According to HSE06 on r2SCAN geometries, one extra Sr atom in 7% F fluorosilicate glass (SiOF) (E$_F$ = E$_g$/2 above the VBM) (remark: not checked against measurements; the glass is a bond-switching model) has a stable charge state q of 2 e.

According to ωB97M-V/SMD//B3LYP-D4, the aqueous oxidation of the Si-Ge bond of SiH(SiH3)2-GeH3 (a cluster model of SiGe) by peracetic acid (3 further explicit waters, etchant at 1 mol/L, one-step oxidation) (remark: this method missed its lab check; ωB97M-V's barriers for Ge and SiGe are far above those from measured etch rates) has a gas-phase electronic contribution to the activation free energy at 25 °C of 120.4 kJ mol⁻¹, an implicit solvation term in ΔG‡ (25 °C) of -46.7 kJ mol⁻¹, a contribution of the zero-point energy change to the free energy of activation at 25 °C of -3.0 kJ mol⁻¹, a thermal enthalpy component of the free energy barrier at 25 °C of -0.7 kJ mol⁻¹ and a contribution of the entropy of activation to ΔG‡ at 25 °C (−TΔS‡) of 56.2 kJ mol⁻¹.

At the r2SCAN+rVV10 level, wurtzite Al$_{0.75}$Sc$_{0.25}$N co-doped with Zn (2.08% of cation sites) and Si (2.08% of cation sites) (σ = 0, single SQS configuration, Al$_{34}$Sc$_{12}$SiZnN$_{48}$) shows an open-circuit LA velocity along c, v$_L$^D of 9.34 km s⁻¹.

At the HSE06 hybrid DFT level, interstitial H near the interface of amorphous HfO2 on amorphous In2O3 (0.5 Å into the amorphous HfO2 from interface 2, bonded to 1 O at charge +1, bonded to 2 In at charge -1) (remark: one site in one model; a metastable level; its depth differs with its charge; this method missed its lab check; includes rebonding) shows a vertical transition level relative to the a-In$_2$O$_3$ valence band maximum, q = -1 → 0 of 0.33 eV, a reorganization energy in the final charge state, q = -1 → 0 of 1.11 eV and a configuration-coordinate difference ΔQ between the 0 and -1 charge states of 12.4 amu^½ Å.